Calculated properties

## Zn2ScAl3O8 (R-3m), +0.8% biaxial strain in the (0001) plane
WC results
energy relative to the unstrained cell: 1.517 meV/atom
mean in-plane stress, positive in tension: 2.950 GPa

## FeMg3S8 (R-3), (11-20) biaxial strain, ε = -3%
DFT-PBEsol results
energy relative to the unstrained cell: 16.83 meV/atom
mean in-plane stress, positive in tension: -5.433 GPa

## B19 WIr (Pmma)
SevenNet-l3i5 (machine-learned potential) results
energy of formation: -0.32 eV per atom

## NaLiTa2O6 (R3)
DFT-PBEsol results
calculated band gap: 3.28 eV